Within PBEsol on HSE06 geometries, a defect pair of a calcium atom occupying a gallium lattice site and a tin atom occupying a gallium lattice site in GaN (charge +1, spin 1/2, about C1 symmetry, nucleus: Ga with 4 N at 1.93 to 1.95 Å, 4.65 Å from the atom with the most spin) is found to have a net spin on the atom (in its Voronoi cell) of 0.003 electrons.